DFT results

Formula & Space group & System & Theory & Remark & Result & observed \\
\hline
perovskite cesium cadmium fluoride & - & +3% biaxial strain in the (111) plane, other dimensions held & PBE & - & mean distance to the closest neighbouring atom 2.511 Å; minimum first-shell distance around Cd 2.325 Å; d$_{max}$ from Cd to its first coordination shell 2.325 Å & - \\
rhombohedral Al1 N5 Sc2 Y2 & R-3m & - & MACE-MPA-0+D3(BJ) (machine-learned potential) & - & lowest optical phonon frequency at Γ (imaginary shown as negative) 92.75 cm⁻¹ & - \\
cubic Sn1 Ti3 & Pm-3m & - & PBEsol & - & V/N 17.4 Å³/atom & - \\
rhombohedral ordered Mg$_{0.5}$Zn$_{0.5}$O & R-3m & - & rigid-ion Morse (force field) & without LO-TO splitting & maximum zone-center phonon frequency (no LO-TO splitting) 708 cm⁻¹ & - \\
cubic As1 Li2 Na1 & Fm-3m & - & PW91 & - & formation energy per atom -0.62 eV/atom & - \\
orthorhombic Ga2 Lu1 O6 Y1 & Imm2 & - & PBEsol & - & lowest optical phonon frequency at Γ (imaginary shown as negative) -89.00 cm⁻¹; average electronic part of the relative permittivity 4.626; zero-frequency electronic refractive index (directional average) 2.151 & - \\
tetragonal O1 Zn1 & P4$_{2}$/mnm & - & PBEsol & - & single-crystal elastic constant C33 232.4 GPa; single-crystal elastic constant C44 31.93 GPa; Voigt-Reuss-Hill Poisson ratio ν$_{VRH}$ 0.384; v$_{L}$ (polycrystal) 5.703 km s⁻¹; speed of sound (shear waves, polycrystal) 2.476 km s⁻¹; Debye temperature from elastic constants 360.5 K & O1 Zn1 (P63mc): Poisson's ratio 0.34, transverse speed of sound 2945 m/s, or 2.945 km/s (single crystal, thickness shear mode); O1 Zn1 (hexagonal, point group 6mm, P63mc): longitudinal speed of sound 6400 m/s (single crystal, extensional mode); O1 Zn1 (wurtzite, P63mc): Debye temperature 416 K (extrapolated to 0 K) \\
rhombohedral Ag2 Li7 N3 & R-3m & - & MACE-MPA-0+D3(BJ) (machine-learned potential) & - & V/N 11.3 Å³/atom & - \\
cubic perovskite LaAlO$_{3}$ & - & applied [001]–[110] shear of +1.12% & WC & without LO-TO splitting & maximum zone-center phonon frequency (no LO-TO splitting) 694 cm⁻¹ & - \\
trigonal C1 Ge1 Sn1 V1 & P3m1 & - & PET-OMat-S (machine-learned potential) & not the ground state & single-crystal elastic constant C44 18.47 GPa & - \\
wurtzite GaN & P6$_{3}$mc & +3.6% biaxial strain parallel to (0001), zero out-of-plane strain & PBE & - & lowest optical phonon frequency at Γ (imaginary shown as negative) 137.1 cm⁻¹ & - \\
t-HfO$_{2}$ & - & - & PBE & - & calculated band gap 4.59 eV & HfO2 (monoclinic, P21/c): band gap 5.7 eV \\
trigonal Ba1 Pb2 S3 & P-3m1 & - & PET-OMat-S (machine-learned potential) & - & single-crystal elastic constant C44 37.28 GPa & - \\
NiAs-type FeSe & - & (0001) plane strained biaxially by +1.5% & PBEsol & - & magnetic moment 1.22 μ_B/atom & - \\
cubic Ag2 Pd1 Sn1 & Fm-3m & - & SevenNet-l3i5 (machine-learned potential) & doubtful: the cell is unstable against strain in DFT & single-crystal elastic constant C11 84.22 GPa; single-crystal elastic constant C12 110.2 GPa; single-crystal elastic constant C44 41.15 GPa & - \\
rock-salt ScS & Fm-3m & - & MACE-MPA-0 (machine-learned potential) & without LO-TO splitting & maximum zone-center phonon frequency (no LO-TO splitting) 283 cm⁻¹ & - \\
trigonal Se & - & (0001) plane strained biaxially by -2% & LDA & - & E$_{strain}$ 3.591 meV atom⁻¹; mean biaxial stress (tension positive) -1.056 GPa & - \\
HfSiO4 & F-43m & -1.5% biaxial strain in the (001) plane & PBEsol & - & E$_{strain}$ 2.198 meV atom⁻¹; mean biaxial stress (tension positive) -1.023 GPa & - \\
orthorhombic ordered In$_{0.8}$Ga$_{0.2}$P & Imm2 & +1.5% [001] uniaxial strain & PBE & - & hole effective mass (harmonic mean over directions) 0.092 mₑ; E$_{strain}$ 1.099 meV atom⁻¹; σ (uniaxial, tension positive) 0.940 GPa & - \\
tetragonal Ba2 O6 Ta1 Ti1 & P4/mmm & (001) plane strained biaxially by -3% & SevenNet-l3i5 (machine-learned potential) & - & E$_{strain}$ 28.55 meV atom⁻¹; mean biaxial stress (tension positive) -11.85 GPa & - \\
cubic Cd1 Ga1 Li1 Pt1 & F-43m & - & LDA & - & formation energy per atom -0.53 eV/atom & - \\
tetragonal PbTiO3 & P4mm & +1.5% uniaxial strain along [110] & PBE & - & hole effective mass (harmonic mean over directions) 0.594 mₑ; E$_{strain}$ 1.587 meV atom⁻¹; σ (uniaxial, tension positive) 2.377 GPa & - \\
monoclinic K3 Nb2 O9 Ta1 & Cm & - & r²SCAN & - & V/N 13.1 Å³/atom & - \\
tetragonal Cl3 Cs2 Rb1 & I4/mmm & - & PBE & - & calculated lowest direct band-gap energy E$_{dir}$ 4.796 eV & - \\